{"formula": "AlZn2Mg2(100) slab", "sg": "P4/mbm, No. 127", "case": "16.5 Å film", "xc": "PET-OMAD-S (machine-learned potential)", "surface energy [J/m²]": 0.98}
{"formula": "ZnMnF4", "sg": "Pnc2, No. 30", "xc": "LDA+U", "remark": "not the ground state", "maximum local spin moment [μ_B]": 4.673}
{"formula": "Al3GaInN5", "sg": "Imm2, No. 44", "case": "neutral In_Al center (site 1 of 3), 50-atom cell", "xc": "HSE06", "mean outward NN displacement Δr around the defect [Å]": 0.215, "maximum displacement of a host atom from its unrelaxed position [Å]": 0.230}
{"formula": "Hf4O", "case": "(010)-oriented film, about 14 Å thick, with Ti for the outermost Hf", "xc": "PBEsol", "remark": "doubtful", "net magnetic moment μ [μB per atom]": 0.21}
{"formula": "Al7Rh2Ru5", "sg": "P2/m, No. 10", "case": "Fe_Rh center, 1 in 4", "xc": "r2SCAN", "a-axis length [Å]": 6.645, "lattice parameter b [Å]": 3.007, "c [Å]": 9.393, "avg. dopant–NN distance (8 neighbors) [Å]": 2.681, "volume change per atom [%]": 0.331}
{"formula": "alpha-V2Zn3O8", "case": "H_O center (4-fold site), 1 in 16", "xc": "PBEsol", "M_tot per cell [μ_B]": 1, "maximum local spin moment [μ_B]": 0.399}
{"formula": "Al2CS", "sg": "P-4m2, No. 115", "case": "In_Al center, 1 in 16", "xc": "HSE06", "ΔE_sub [eV]": 1.75}
{"formula": "ordered Mg0.75Cd0.25Se", "sg": "P-43m, No. 215", "case": "As_Se center, 1 in 16", "xc": "HSE06", "calculated largest energy gap near the Fermi level [eV]": 2.152}